Q: What does r2SCAN give for an F-containing As vacancy near the interface of Al₂O₃ on an Ga-terminated GaAs(001) surface (1.7 Å into the GaAs from interface 1, the upper cation-terminated (001) face of GaAs against Al2O3) (remark: one site in one model; shallow levels aren't counted; includes a wider rearrangement of the stack; its depth differs with its charge)?
A: The equilibrium defect charge state across the full band gap of GaAs is 0.00 e.